First-principles data

Q: What does rev-vdW-DF2 give for the band of the O-H stretch of weakly hydrogen-bonded OH bonded to Si (2 modes per cell) at the reacting site before the step O-H* + O-MoOCl3* → (O)2MoOCl2* + HCl (earlier: MoOCl4 binds at O-H and loses Cl as HCl) on a-SiO2 terminated by OH at an areal density of 4.1 nm⁻² (A_cell = 1.5 nm²) (remark: not checked against measurements; one small patch, and a learned potential made the glass)?
A: The infrared intensity (per cell, field normal to the surface) is 93 km/mol.

Q: What does DFT (PBEsol) give for the band of the O-H stretch of OH bonded to two Zn (one mode per cell) at the reacting site after the step O-H* + O-SiH2(NEt2)* → (O)2SiH2* + HNEt2 (earlier: SiH2(NEt2)2 binds at O-H and loses NEt2 as HNEt2) on amorphous InGaZnO4 with 6.9 OH per nm² (1.2 nm² cell) (remark: not checked against measurements; one small patch, and a learned potential made the glass; the product may have lower forms; rough, from few k-points)?
A: The infrared intensity (per cell, summed over both in-plane directions) is 98 km/mol.

Task: estimate the DFT (PBEsol) result for the band of the wag of NH2 bonded to Hf and Si (mixed with the twist of NH2 bonded to Hf and Si; the highest in wavenumber of 4 such; one mode per cell) at the reacting site after the step N-H* + HfI4 → N-HfI3* + HI on NH2/NH-terminated β-Si3N4(0001) (6.0 NH2 nm⁻², 6.0 NH nm⁻²) (A_cell = 1.5 nm²) (remark: not checked against measurements; the product may have lower forms).
Answer: infrared intensity (per cell, field normal to the surface) 43 km/mol

Task: estimate the r2SCAN+rVV10 result for the band of the wag of H bonded to two B (mixed with the motion of the slab's own bonds; Si-B stretch of BH bonded to B and Si; the lower in wavenumber of 2 such; one mode per cell) at the reacting site after the step Si-H* + B2H6 → Si-B2H5* + H2 on H-terminated Si(100)-(2×1) (one H per dimer atom) (A_cell = 1.2 nm²) (remark: not checked against measurements; the product may have lower forms).
Answer: infrared intensity (per cell, field normal to the surface) 2.4 km/mol

Task: estimate the rev-vdW-DF2 result for the band of the rock of CH3 bonded to N (mixed with the antisymmetric N-C stretch of CH3 bonded to N; the 3rd highest in wavenumber of 3 such; 2 modes per cell) at the reacting site before the step NMe2* → NMe* + CH3* (earlier: NMe2 is adsorbed alone) on clean (0001) surface of ruthenium (A_cell = 1.0 nm²) (remark: not checked against measurements).
Answer: infrared intensity (per cell, field normal to the surface) 0.0 km/mol

Q: What does rev-vdW-DF2 give for the band of the rock of CH3 bonded to O (2 modes per cell) at the reacting site before the step OMe* → H2C=O* + H* (earlier: OMe is adsorbed alone) on clean (110) surface of molybdenum (A_cell = 1.1 nm²) (remark: not checked against measurements)?
A: The infrared intensity (per cell, field normal to the surface) is 0.1 km/mol.

Q: What does DFT (PBEsol) give for the band of the bend of CH bonded to two C and Ru (the 2nd highest in wavenumber of 6 such; one mode per cell) at the reacting site after the step O-H* + RuCp2 → O-Ru(C5H5)* + CpH on hydroxylated monoclinic HfO2(-111), with 2.3 terminal OH and 2.3 bridging OH per nm² (1.3 nm² cell) (remark: not checked against measurements; the product may have lower forms; rough, from few k-points)?
A: The infrared intensity (per cell, summed over both in-plane directions) is 2.0 km/mol.

Task: estimate the DFT (PBEsol) result for the band of the bend of GeH bonded to Ge and two Si (2 modes per cell) at the reacting site before the step Si-H* + Hf(NEtMe)4 → Si-Hf(NEtMe)3* + HNEtMe on Si0.5Ge0.5(100)-(2×1):H (one H bonded to each dimer atom) (A_cell = 1.2 nm²) (remark: not checked against measurements; one random arrangement of the alloy; rough, from few k-points).
Answer: infrared intensity (per cell, summed over both in-plane directions) 930 km/mol

Q: What does r2SCAN+rVV10 give for the band of the Hf-Cl stretch of Cl bonded to Hf (mixed with the motion of the slab's own bonds; 2 modes per cell) at the reacting site before the step HfCl3* → HfCl2* + Cl* (earlier: HfCl4 dissociates at its bond to Cl) on Al2O3(0001) (α phase, bare surface) (A_cell = 1.4 nm²) (remark: not checked against measurements; other bonds also changed, which the equation doesn't show; less sure, as it couples to atoms that were held)?
A: The infrared intensity (per cell, field normal to the surface) is 26 km/mol.

Q: What does DFT (PBEsol) give for the band of the skeletal bend at N bonded to two C and Ge (mixed with the motion of the slab's own bonds; skeletal bend at Ge bonded to three Ge and N; the lower in wavenumber of 2 such; one mode per cell) at the reacting site after the step Ge-H* + Hf(NEtMe)4 → Ge-NEtMe* + HfH(NEtMe)3 on H-terminated Ge(100)-(2×1) (one H per dimer atom) (A_cell = 1.3 nm²) (remark: not checked against measurements; the product may have lower forms; rough, from few k-points)?
A: The infrared intensity (per cell, summed over both in-plane directions) is 42 km/mol.

Q: What does DFT (PBEsol) give for the band of the Al-N stretch of NH2 bonded to Al (mixed with the motion of the slab's own bonds; the lower in wavenumber of 2 such; 5 modes per cell) at the reacting site before the step N-H* + HfCl4 → N-HfCl3* + HCl on AlN(10-10) slab with a single H adsorbed on every top-layer N and a single NH2 on every top-layer Al (A_cell = 0.9 nm²) (remark: not checked against measurements)?
A: The infrared intensity (per cell, field normal to the surface) is 0.0 km/mol.